Calculated properties

We ran HSE06 ΔSCF on r2SCAN geometries on a pair made of scandium substituting for gallium and lithium at an interstitial site (Sc(Ga)–Li(i)) in hexagonal gallium(III) nitride (charge +1, atom: Li with 3 N at 1.90 to 1.94 Å and 6 Ga at 2.29 to 2.42 Å, part of the defect) (remark: such values missed their lab check, which had only other elements) and found that its ΔE_B(Li 1s) relative to Li_Ga (q = -2) is 3.72 eV.

When a pair made of hafnium substituting for gallium and lithium substituting for gallium (Hf(Ga)–Li(Ga)) in β-gallium(III) oxide (#12) (charge -1, on the Ga site with 6 O at 1.94 to 2.07 Å, atom: Li with 6 O at 1.96 to 2.36 Å, part of the defect) is calculated with HSE06 ΔSCF on r2SCAN geometries (remark: such values missed their lab check, which had only other elements), the ΔE_B(Li 1s) relative to Li_Ga (q = -2) is 0.56 eV.